1. aqueous [Bi(CH3N5)2(OH)2(H2O)]⁺, roughly square pyramidal, singlet, ligand bound by 2 ring N, protonated at ring N ×2; ligand, in any protonation state: 5-aminotetrazolate: ωB97M-V/SMD//B3LYP-D4 with no outer waters intrinsic atomic orbital charge on Bi 1.70 e, mean intrinsic atomic orbital charge per 5-aminotetrazolate ligand 0.16 e, mean intrinsic atomic orbital charge per hydroxide ligand -0.53 e, intrinsic atomic orbital charge on the water ligand 0.04 e, intrinsic atomic orbital charge on the most positive H 0.418 e